pristine (111) facet of Cu, ordered monolayer of the phosphonic acid C10H6F17O3P (R-PO(OH)2 → RPO3* + H2, R = 1H,1H,2H,2H-perfluorodecyl), 3.64 molecules per nm², 2 per cell by BEEF-vdW on rev-vdW-DF2 geometries (remark: not checked against measurements) → monolayer formation energy per molecule from the uncoated substrate and the vapor (negative values favorable) -1.08 eV, work function Φ of the uncoated substrate 4.97 eV
clean Cu₂O(111), ordered monolayer of the thiol C11H24S (R-SH → RS* + H*, R = undecyl, H* on a surface anion), 4.84 molecules per nm², 3 per cell by BEEF-vdW on rev-vdW-DF2 geometries (remark: not checked against measurements; a non-stoichiometric surface may be more stable; the molecules pull a cation off the surface, and may etch it) → monolayer formation energy per molecule from the uncoated substrate and the vapor (negative values favorable) -2.11 eV
pristine (110) facet of W, ordered monolayer of the phosphonic acid C10H6F17O3P (R-PO(OH)2 → RPO3* + H2, R = 1H,1H,2H,2H-perfluorodecyl), 3.54 molecules per nm², 1 per cell by BEEF-vdW on rev-vdW-DF2 geometries (remark: not checked against measurements) → monolayer formation energy per molecule from the uncoated substrate and the vapor (negative values favorable) -3.76 eV, work function Φ of the uncoated substrate 5.06 eV
bare TiN(100), ordered monolayer of the amine C18H39N (R-NH2 → RNH2*, R = octadecyl), 3.2 molecules per nm², 2 per cell by BEEF-vdW on rev-vdW-DF2 geometries (remark: not checked against measurements) → monolayer formation energy per molecule from the uncoated substrate and the vapor (negative values favorable) -1.69 eV, work function Φ of the uncoated substrate 3.14 eV
clean α-Al₂O₃(0001) surface, ordered monolayer of the phosphonic acid C12H27O3P (R-PO(OH)2 → RPO3H* + H*, R = dodecyl, H* on a surface anion), 3.41 molecules per nm², 2 per cell by rev-vdW-DF2 (remark: not checked against measurements; protons moved, so the layer isn't quite the equation's product; includes a rearrangement of the surface) → monolayer formation energy per molecule from the uncoated substrate and the vapor (negative values favorable) -4.54 eV, ΔE_rxn per unit area (vs uncoated surface + gas, negative if exothermic) -15.5 eV/nm²
bare Mo(110), ordered monolayer of the alkyne C6H10 (R-C≡CH → RCC* + ½ H2, R = butyl), 4.77 molecules per nm², 1 per cell by BEEF-vdW on rev-vdW-DF2 geometries (remark: not checked against measurements) → monolayer formation energy per molecule from the uncoated substrate and the vapor (negative values favorable) -3.08 eV, work function Φ of the uncoated substrate 4.79 eV
bare anatase TiO2(101), ordered monolayer of the phosphonic acid C10H6F17O3P (R-PO(OH)2 → RPO3H* + H*, R = 1H,1H,2H,2H-perfluorodecyl, H* on a surface anion), 2.07 molecules per nm², 2 per cell by BEEF-vdW on rev-vdW-DF2 geometries (remark: not checked against measurements) → monolayer formation energy per molecule from the uncoated substrate and the vapor (negative values favorable) -2.34 eV
pristine (0001) facet of Co, ordered monolayer of the alcohol C8H18O (R-OH → RO* + ½ H2, R = octyl), 3.81 molecules per nm², 1 per cell by r2SCAN+rVV10 on rev-vdW-DF2 geometries (remark: not checked against measurements) → monolayer formation energy per molecule from the uncoated substrate and the vapor (negative values favorable) -1.63 eV, work function Φ of the uncoated substrate 5.11 eV
pristine (0001) facet of Ru, ordered monolayer of the sulfonic acid C4H10O3S (R-SO3H → RSO3* + ½ H2, R = butyl), 4.54 molecules per nm², 2 per cell by r2SCAN+rVV10 on rev-vdW-DF2 geometries (remark: not checked against measurements) → monolayer formation energy per molecule from the uncoated substrate and the vapor (negative values favorable) -2.43 eV, work function Φ of the uncoated substrate 5.16 eV
clean monoclinic ZrO₂(1̄11), ordered monolayer of the thiol C8H18S (R-SH → RS* + H*, R = octyl, H* on a surface anion), 2.25 molecules per nm², 1 per cell by rev-vdW-DF2 (remark: not checked against measurements) → monolayer formation energy per molecule from the uncoated substrate and the vapor (negative values favorable) -2.06 eV, ΔE_rxn per unit area (vs uncoated surface + gas, negative if exothermic) -4.7 eV/nm²
α-quartz SiO2(0001) with 9.7 geminal silanols per nm², ordered monolayer of the silanetriol C10H7F17O3Si (O-H* + R-Si(OH)3 → O-Si(OH)2R* + H2O, R = 1H,1H,2H,2H-perfluorodecyl), 2.44 molecules per nm², 1 per cell by optB88-vdW on rev-vdW-DF2 geometries (remark: not checked against measurements; the silanes aren't cross-linked) → monolayer formation energy per molecule from the uncoated substrate and the vapor (negative values favorable) -1.61 eV
clean monoclinic HfO₂(1̄11), ordered monolayer of the carboxylic acid C13H23F3O2 (R-COOH → RCOO* + H*, R = 12,12,12-trifluorododecyl, H* on a surface anion), 2.29 molecules per nm², 1 per cell by optB88-vdW on rev-vdW-DF2 geometries (remark: not checked against measurements) → monolayer formation energy per molecule from the uncoated substrate and the vapor (negative values favorable) -3.93 eV